| formula | space group | system | functional | remark | result |
|---|---|---|---|---|---|
| trigonal Al₂GaN₂As | P3m1, #156 | Zn on the Al site (site 3 of 4), sublattice concentration 1/16 | DFT-LDA | doubtful: it includes the strain energy of another functional's geometry | substitutional energy 0.98 eV |
| ScPS₄ | - | neutral S vacancy defect (site 2 of 4) in a sheet, relative to the pure elements, supercell of 36 atoms | SevenNet-0 (machine-learned potential) | - | defect formation energy 0.87 eV |